We ran HSE06 on r2SCAN+rVV10 geometries on a free-standing (001) film of 6 cation layers cut from tetragonal (P42/nmc) HfO2 (indexed on a 3.6 × 3.6 × 5.2 Å cell, with 2 × (O added as a peroxide) on each face per 25 Å² cell) (remark: not checked against measurements; the bare film is only metastable; it may have no barrier to the lower form; only metastable) and found that its chemisorption energy per O from O<sub>2</sub> as a peroxo species on the bare film (negative when favoured) is 0.558 eV and its IE shift vs. bare film (from bulk E<sub>v</sub>, avg. of both faces) is 0.39 eV.

We ran r2SCAN+rVV10 on the band of the antisymmetric C-H stretch of CH3 bonded to C (the higher in wavenumber of 2 such; 4 modes per cell) at the reacting site after the step Si-H* + Ir(acac)3 → Si-Ir(acac)2* + Hacac on Si(100)-(2×1):H with one H bonded to each Si of every dimer (1.2 nm² cell) (remark: the product may have lower forms) and found that its intensity-weighted band center in the harmonic approximation is 3135 cm-1, its anharmonic frequency (Morse estimate) is 3007 cm-1 and its harmonic frequency of the deuterated isotopologue (D replacing H) is 2323 cm-1.

We ran PBEsol + non-self-consistent spin-orbit coupling on rescaled r2SCAN geometries on a free-standing 0.21 nm thick (110) film of cubic PtAl<sub>2</sub> (Fm-3m) (1 atomic layer, 300 K, current along [001]) (remark: not checked against measurements) and found that its conductance per unit width in the ballistic limit (Fermi energy shifted by -0.2 eV) is 2.03 G₀/nm, its conductance per unit width in the ballistic limit (Fermi energy shifted by -0.1 eV) is 2.34 G₀/nm, its conductance per unit width in the ballistic limit (Fermi energy shifted by +0.1 eV) is 2.86 G₀/nm and its conductance per unit width in the ballistic limit (Fermi energy shifted by +0.2 eV) is 3.01 G₀/nm.

When the gas-phase dissociative electron attachment e⁻ + SiEt(OMe)3 → SiEt(OMe)2⁻ + OCH3 is calculated with CCSD(T)//ωB97X-D3(BJ) (remark: not checked against measurements), the thermochemical onset at 0 K is 4.12 eV.

We ran r2SCAN with half a core hole on an O atom (neighbours Ga at 1.84 Å (which has 5 O), Ga at 1.85 Å (5 O), In at 2.17 Å (6 O)) in amorphous In-Ga mixed oxide with a molar In-to-Ga ratio of 1:2 (defect-free, quenched sample 6, 1 eV broadening, energy scale calibrated to ZnO's measured peak) (remark: such values missed their lab check; a learned potential made the glass) and found that its X-ray absorption onset E<sub>onset</sub> at the O K edge (0.25 Mb criterion) is 532.41 eV, its absorption-weighted mean photon energy ⟨E⟩ at the O K edge from 528 to 548 eV is 539.34 eV, its energy position of peak 1 of 3 in the O K-edge X-ray absorption near-edge structure is 534.7 eV, its O K-edge photoabsorption peak location (no. 2 of 3) is 538.0 eV and its photon energy at the 3rd of 3 O K-edge absorption maxima is 541.0 eV.

We ran DFT-HSE06 on interstitial H near the interfaces of ZrO<sub>2</sub> over SiO<sub>2</sub> on Si(001) (2.1 Å into the amorphous SiO2 from interface 2, the first interface of SiO2 with ZrO2, bonded to 1 O at charge +1, bonded to 1 Zr at charge -1) (remark: one site in one model; shallow levels aren't counted) and found that its energetically favored charge state with E<sub>F</sub> at the VBM of silicon is 1 e and its equilibrium charge state at E<sub>F</sub> = E<sub>C</sub> in Si is -1 e.

When an O atom (bonded to 3 Ga at 1.84 to 1.96 Å) in amorphous Ga-Zn oxide (Ga:Zn = 1:2) (defect-free, quenched sample 5) is calculated with LAK on r2SCAN geometries (remark: such values missed their lab check; a learned potential made the glass), the NQCC C_Q for ¹⁷O is 3.97 MHz.

We ran DFT-r2SCAN on a Si–C defect pair (Si<sub>C</sub>–C<sub>i</sub>) in cubic diamond (C) (charge +1, C1 but nearly Cs symmetry, local vibrational mode: the 3rd highest of 3, mostly of atoms other than the defect's C) and found that its harmonic vibrational frequency shift on substituting ¹³C for the defect's ¹²C is -1.7 cm-1.

We ran DFT-PBEsol on the band of the C-O stretch of CO bonded to Mo (the 3rd highest in wavenumber of 3 such; one mode per cell) at the reacting site after the step Mo(CO)6 → Mo(CO)5* + CO* on bare (110)-oriented W (1.1 nm² cell) (remark: the product may have lower forms) and found that its mean length of the bonds involved in the stretch is 1.158 Å.

When gaseous Al2(CH2SiMe3)4(dmae)2 (CH2SiMe3 has SMILES C[Si](C)(C)[CH2-]) (from the crystal with space group C2/c, 2 formula units per primitive cell, hypothetical packing copied from the In analogue) is calculated with rev-vdW-DF2, the electric dipole moment is 1.21 D, the average length of the Al–O bonds is 1.909 Å, the average length of the Al–C bonds is 1.997 Å and the average length of the Al–N bonds is 2.455 Å.

When Hf(cyclo[CCHCHCHCH])(NH) adsorbed on Hf/N-terminated HfN(100) is calculated with r2SCAN+rVV10//rev-vdW-DF2 (remark: the same calculation in rev-vdW-DF2 missed its lab check), the ΔE<sub>f</sub> [Hf(s), CH<sub>4</sub>(g), NH<sub>3</sub>(g), H<sub>2</sub>(g) reference] is 3.58 eV.

We ran TASK on r2SCAN geometries on Hf-doped Zn<sub>2</sub>SnO<sub>4</sub> (P<sub>4122</sub>) with 6.25% of the Sn sites substituted (7.7×10²⁰ cm⁻³) (periodic array of neutral dopants, at the undoped r2SCAN lattice, no spin-orbit coupling) (remark: not checked against measurements) and found that its rms electron–impurity matrix element times supercell volume at momentum transfer 0.63 Å⁻¹, 1.11 eV from the band edge is 59 eV Å³.

We ran r2SCAN on r2SCAN+rVV10 geometries on a C atom (in CHNiO2; bonded to H, 2 O and Ni) of the adsorbed product of the step O-Ni(C5H5)* + HCOOH → O-Ni(O2CH)* + CpH (earlier: NiCp2 binds at O-H and loses Cp as CpH) on α-cristobalite SiO<sub>2</sub>(101) surface with 4.9 single silanol groups per nm² (coverage 0.61 per nm²) (remark: the product may have lower forms; less sure, as electrons probably drifted into a level that the hole pulls down) and found that its Bader atomic charge q(C) in the core-hole final state, hole charge counted is 0.47 e and its Bader electron gain ΔN of the adsorbate in response to core ionization (overestimates the transferred charge) is 0.26.

We ran transition-state theory with Eckart tunneling on ωB97M-V//ωB97X-D3(BJ) on the gas-phase ligand exchange B(CH3)3 + Si(CH3)3(N(CH3)2) → B(CH3)2(N(CH3)2) + Si(CH3)4 (remark: not checked against measurements) and found that its log10 of the high-pressure-limit rate constant (cm³ molecule⁻¹ s⁻¹) at 100 °C is -37.1, its log10 of the high-pressure-limit rate constant (cm³ molecule⁻¹ s⁻¹) at 200 °C is -32.9, its log10 of the high-pressure-limit rate constant (cm³ molecule⁻¹ s⁻¹) at 300 °C is -30.0 and its log10 of the high-pressure-limit rate constant (cm³ molecule⁻¹ s⁻¹) at 400 °C is -28.0.

We ran DFT-HSE06 on Mg on Si's site next to interstitial H in 4H-SiC (P63mc) (in its lowest form at each charge) (remark: not checked against measurements) and found that its (1+/0) defect level above the top of the valence band is 0.28 eV, its shift per unit pressure of the (+1/0) defect level measured from the valence band edge, E<sub>T</sub> − E<sub>V</sub> is 5 meV/GPa and its ∂(E<sub>CBM</sub> − ε(+1/0))/∂P is -2 meV/GPa.

When Y-doped polar orthorhombic HfO<sub>2</sub> (Pca2₁) with Y on 12.5% of cation sites and charge-compensating vacancies on 3.12% of O sites ((111) film at -2% biaxial strain, one quasi-random Hf28Y4O62 cell, uniform polarization reversal with oxygen crossing the cation planes, through Pbcm) is calculated with DFT-PBEsol (remark: not checked against measurements), the energy barrier for polarization reversal is 174.2 meV per formula unit, the energy offset of the reversed-polarization state from the starting state, without dopant migration is 22.0 meV per formula unit and the spontaneous polarisation along c, taken as half the switched charge is 75.0 μC/cm2.

When As on N's site next to Li on Ga's site in wurtzite GaN (P63mc) (charge -1, spin 1/2, about C3v symmetry) is calculated with r2SCAN on HSE06 geometries, the total spin population on the As atoms is 0.43 electrons, the total spin population on the Ga atoms is 0.09 electrons, the total spin population on the Li atoms is 0.04 electrons and the total spin population on the N atoms is 0.44 electrons.

We ran PW6B95-D3(BJ)//ωB97X-D3(BJ) on the gas-phase ReF<sub>6</sub>···Al(CH<sub>3</sub>)<sub>2</sub>Cl adduct formed prior to ligand exchange to ReClF<sub>5</sub> and Al(CH<sub>3</sub>)<sub>2</sub>F (doublet) (remark: not checked against measurements; strong spin-orbit coupling is left out) and found that its relative enthalpy at 298 K (vs. separated reactants) is -29.3 kJ/mol.

When the gas-phase protolysis Pt(CH3)CpCl2 + HCl → PtCpCl3 + CH4 is calculated with CCSD(T)//ωB97X-D3(BJ) (remark: the same calculation in ωB97M-V missed its lab check on transition metals' reaction enthalpies), the ΔH<sub>rxn</sub> at 298 K is -8.6 kJ/mol.

We ran r2SCAN+rVV10 on a surface Co atom (bonded to 9 Co, and to N of the adsorbate; 0.2 Å above the adsorbate-free surface's top heavy atom) beside intact adsorbed BuNH2 on adsorbate-free Co (0001) facet (coverage 1.19 per nm²) and found that its shortest Co-Co bond distance is 2.49 Å, its length of the longest cobalt–cobalt bond is 2.53 Å and its cobalt–nitrogen bond distance to the adsorbate is 2.10 Å.

We ran HSE06 on r2SCAN geometries on an O atom (bonded to 2 Ga and 1 Zn; 3.55 Å from the defect) at interstitial H (charge +1; as a hydroxyl; nearest metals Ga at 2.4 Å, Ga at 2.4 Å, Zn at 2.6 Å, Zn at 2.7 Å and In at 2.8 Å) in amorphous In-Ga-Zn-O (In:Ga:Zn = 1:2:1) (remark: such values missed their lab check; a learned potential made the glass) and found that its NQCC C_Q for ¹⁷O is 5.97 MHz.

When a rocksalt-structured MgO/ZnO superlattice with (110) interfaces (1 and 1 cation planes in turn, stress-free, space group P4/mmm, pseudocubic axes a ≤ b) is calculated with r2SCAN+rVV10 (remark: not checked against measurements; from finite fields, so perhaps 2-3% low), the high-frequency dielectric constant along a is 3.75, the high-frequency dielectric constant along b is 3.75 and the optical-frequency dielectric constant for E ∥ c is 3.80.

When I adsorbed on clean InP(110), coverage 4.1 nm⁻² (1.47 nm² cell) is calculated with RPBE//r2SCAN+rVV10 (remark: a rebuilt layer, which a real surface needn't reach; r2SCAN+rVV10 missed its lab check on level shifts), the vacuum potential energy step change from the unmodified surface, relative to the deep-slab potential is 0.85 eV.

When the third transition state in the aqueous cleavage of the Ti-N bond of Ti(NH2)3-NHTi(NH2)3 (a cluster model of a nitrogen-rich nitride of Ti) by H2O2 (keeping its O-O bond) (3 further explicit waters, etchant at 1 mol/L, a path on which the metal first binds the new group; at this point: Ti-O forms) is calculated with ωB97M-V/SMD//B3LYP-D4, the Ti(central)–N(leaving) Wiberg index is 0.49, the IAO charge on the central Ti atom is 1.32 e, the IAO partial charge of the leaving nitrogen atom is -0.93 e and the Ti-O Wiberg bond order (forming bond) is 0.15.

When interstitial W (W<sub>i</sub>) in ZB GaAs (net spin 2 μB at charge +2 and 1 μB at charge +1) is calculated with DFT-r2SCAN (remark: such values missed their lab check), the emission FWHM at 0 K for electron capture in charge state +2 is 0.11 eV.

When the reaction Rh(acac)(cod)* → Rh(acac)* + cod* on Rh(111) precovered with 0.6 acac per nm² (1.57 nm² cell, acac: acetylacetonate, cod: 1,5-cyclooctadiene) is calculated with RPBE//rev-vdW-DF2 (remark: the clean surface's value is doubtful; DFT didn't follow the whole path), the E<sub>TS</sub>(covered) − E<sub>TS</sub>(clean), both relative to the gas phase is -0.06 eV.

When an ordered monolayer of the alcohol C18H38O (R-OH → RO* + ½ H2, R = octadecyl) on Au(111) (clean surface) is calculated with BEEF-vdW on rev-vdW-DF2 geometries (remark: not checked against measurements; without the herringbone reconstruction; a small difference, which magnifies errors), the differential reaction energy per molecule from 3.92 to 4.58 molecules/nm² (negative = favorable) is -0.2 eV and the differential reaction energy per molecule from 4.58 to 5.49 molecules/nm² (negative = favorable) is 0.7 eV.

We ran r2SCAN+rVV10 on one N2 molecule in amorphous-phase Nb<sub>2</sub>O<sub>5</sub> (at one cell's lowest site, centred 2.4 Å from the nearest atom of the undisturbed glass, closest contact N to O 2.61 Å) (remark: not checked against measurements; a learned potential made the glass) and found that its gas insertion energy E<sub>ins</sub> (w.r.t. the free gas, negative for binding) is -0.04 eV and its vibrational zero-point contribution to the solution energy E<sub>sol</sub> is 0.06 eV.

We ran DFT-HSE06 on oxygen vacancy with incorporated nitrogen near the interface between amorphous La<sub>2</sub>O<sub>3</sub> and the amorphous SiO<sub>2</sub> beneath it (0.5 Å into the amorphous La2O3 from interface 1) (remark: one site in one model; a metastable level; this method missed its lab check) and found that its (+1/0) charge transition level above the VBM of amorphous La<sub>2</sub>O<sub>3</sub> is 2.35 eV and its (0/-1) charge transition level above the VBM of amorphous La<sub>2</sub>O<sub>3</sub> is 1.65 eV.

When aqueous-phase scission of the silicon–oxygen bond in SiF<sub>3</sub>-OSi(OH)<sub>3</sub> (a molecular model for SiO<sub>2</sub>) by H<sub>2</sub>O<sub>2</sub> (whose oxygen–oxygen bond stays intact) (3 further explicit waters, etchant at 1 mol/L, associative path) is calculated with ωB97M-V/SMD//B3LYP-D4 (remark: this method missed its lab check), the Gibbs free energy of the third intermediate (adduct) relative to the separated reactants at 25 °C is 39.7 kJ/mol, the relative Gibbs free energy of transition state 4 at 25 °C (Si–O bond cleavage and H transfer, separated reactants = 0) is 56.1 kJ/mol and the ΔG of the product complex vs. separated reactants (25 °C) is 49.1 kJ/mol.

We ran DFT-HSE06 on interstitial Ru (Ru<sub>i</sub>) in triclinic ordered GeSe<sub>0.25</sub>S<sub>0.75</sub> (P-1) (an ordered alloy) (remark: a lower state may be missing; less sure for a partly filled d or f shell; a charge may not be stable; this method missed its lab check) and found that its (2+/1+) defect level above the top of the valence band is 0.70 eV, its (2+/1+) defect level below the bottom of the conduction band is 0.93 eV, its (1+/0) defect level above the top of the valence band is 0.86 eV, its (1+/0) defect level below the bottom of the conduction band is 0.78 eV, its (0/1-) defect level above the top of the valence band is 0.94 eV and its (0/1-) defect level below the bottom of the conduction band is 0.70 eV.

When GaN (wurtzite), Li content 8.33% and Zr content 16.7% of cation sites (stress-free, one quasi-random Ga36Zr8Li4N48 cell, single domain) is calculated with r2SCAN+rVV10, the clamped-ion piezoelectric coefficient e33 is -0.86 C m⁻², the internal-strain contribution to the piezoelectric constant e33 is 2.63 C m⁻² and the elastic constant C33 without internal-strain relaxation is 396 GPa.